Simulation summary

LAK on r2SCAN geometries predicts that an O atom (bonded to 1 In, 1 Ga and 1 Zn; 3.83 Å from the defect) at interstitial H (charge -1; as H on metal; nearest metals In at 1.9 Å, In at 2.0 Å, Ga at 3.2 Å, Ga at 3.3 Å and Ga at 3.4 Å) in amorphous InGaZnO4 (remark: such values missed their lab check; a learned potential made the glass; usually not the lowest form at this charge; includes a lasting rearrangement of the glass; the sign means little, as η is near 1) has a ¹⁷O NMR quadrupolar coupling parameter C_Q of -4.60 MHz.